Calculations on K2Cd2IrO6 (space group C2/m) with r2SCAN shifted to the HSE06 gap yield an absorption coefficient at 589 nm from direct transitions of 45 per μm. With r2SCAN+rVV10 shifted to the HSE06 gap, we obtain for Ba3P4Sb2Sr3 (space group P-62m, No. 189) an absorption coefficient at 589 nm from direct transitions of 18 per μm and a theoretical maximum power conversion efficiency of a 0.5 μm thick solar cell from direct absorption of 14.5 %. With r2SCAN shifted to the HSE06 gap, we obtain for Ba3O6V (space group Cmc21, No. 36) an absorption coefficient at 589 nm from direct transitions of 5.9 per μm. With r2SCAN shifted to the HSE06 gap with spin–orbit coupling, we obtain for Cl10K4OOs2 (space group I4/mmm, No. 139) an absorption coefficient at 589 nm from direct transitions of 24 per μm. With r2SCAN shifted to the HSE06 gap, we obtain for SrRhAtO6 (space group P312) an absorption coefficient at 589 nm from direct transitions of 58 per μm. Calculations on CrO8P2 (space group C2/c, No. 15) with r2SCAN shifted to the HSE06 gap yield an absorption coefficient at 589 nm from direct transitions of 28 per μm. With r2SCAN shifted to the HSE06 gap, we obtain for K2O12RhTe3 (space group R-3m, No. 166) an absorption coefficient at 589 nm from direct transitions of 9.0 per μm. With r2SCAN shifted to the HSE06 gap, we obtain for Na2O6RhSc2 (space group C2/m, No. 12) an absorption coefficient at 589 nm from direct transitions of 14 per μm. Calculations on B7Bi3O12 (space group P-1, No. 2) with r2SCAN shifted to the HSE06 gap with spin–orbit coupling yield an absorption coefficient at 589 nm from direct transitions of 7.4 per μm. Calculations on Br6Ga2InTi (space group P-1, No. 2) with r2SCAN+U+rVV10 shifted to the HSE06 gap yield an absorption coefficient at 589 nm from direct transitions of 14 per μm and a theoretical maximum power conversion efficiency of a 0.5 μm thick solar cell from direct absorption of 23.7 %. With r2SCAN+rVV10 shifted to the HSE06 gap, we obtain for Br8In2RbTa (space group P2/m, No. 10) an absorption coefficient at 589 nm from direct transitions of 21 per μm. Calculations on Sr2VMoO6 (space group Cmmm) with r2SCAN+U shifted to the HSE06 gap yield an absorption coefficient at 589 nm from direct transitions of 25 per μm.